Q: What does HISS give for the (100) facet of KLiZnO₂ (space group C2/m) (9.3 Å film)?
A: The VBM depth below vacuum is 4.2 eV.

Q: What does PBEsol give for Cs₂AgAuCl₅F (space group Fmm2)?
A: The hole conductivity effective mass (directional harmonic mean) is 0.402 m_e, the highest Γ-point phonon frequency of the simulation cell is 434.2 cm-1 and the E_mix (ref. Cs₂AgAuF₆ and Cs₂AgAuCl₆, both I4/mmm) is 9.919 meV/atom.

Task: estimate the HSE06 result for the (100) facet of NaAgF₂ (space group C2/m) (13.6 Å film).
Answer: VBM depth below vacuum 6.8 eV

Task: estimate the HSE06 result for the Hg_Al defect in L21 MnFe₂Al (1 in 8) (remark: not the ground state).
Answer: DOS within ~0.4 eV of E_F 0.434 states/eV per atom, spin polarization P close to the Fermi level -41.20 %, total magnetic moment per cell 66.79 Bohr magnetons and largest local spin magnetic moment μ_spin 3.213 Bohr magnetons

Q: What does HSE06+D3 give for a sheet of WMoSSe3 (space group P21/m) (1 layer) (remark: doubtful)?
A: The electron affinity (EA) is 3.7 eV.

Task: estimate the PBEsol result for a sheet of TaGaOCl4.
Answer: calculated largest energy gap near the Fermi level 1.807 eV and calculated HOMO-LUMO energy gap ΔE_HL 1.807 eV

Task: estimate the MACE-MPA-0 (machine-learned potential) result for the V_Cu⁰ defect (site 2 of 3) in ZrCu₉In₂ (space group R3̄m) (36-atom cell, from the pure elements).
Answer: energy of formation 1.0 eV

Task: estimate the HSE06+D3 result for Hf4TiSSe9 (space group Cm).
Answer: calculated min. direct gap 0.943 eV

Task: estimate the LDA result for InScAl₂O₆ (space group Cm).
Answer: CBM effective mass 0.43 m_e

Task: estimate the HSE06 result for the (101) facet of K₂SCl₄Br₂ (space group I4/m) (22.7 Å film).
Answer: mean nearest-neighbour distance 2.550 angstrom, separation of the film's two opposite outermost atomic planes 20.37 angstrom and minimum atomic pair distance r_min 2.238 angstrom

Task: estimate the PBEsol result for Mg₂ScZn (space group P4mm).
Answer: DOS within ~0.4 eV of E_F 0.689 states/eV per atom

Q: What does LDA give for the S_N defect (site 1 of 2) in Ti₈CN₃ (space group P4̄m2) (1 in 6) (remark: doubtful: it includes the strain energy of another functional's geometry)?
A: The substitutional energy is 2.6 eV.